Computed values

We ran DFT-r2SCAN on Gd4Bi2O9 [P-3m1] and found that its formation energy is -2.85 eV per atom.
When beta-PbO [No. 57] is calculated with DFT-r2SCAN, the formation energy is -1.23 eV per atom. Experiment gives it a formation enthalpy of -217.3 kJ/mol (massicot (yellow), 298.15 K).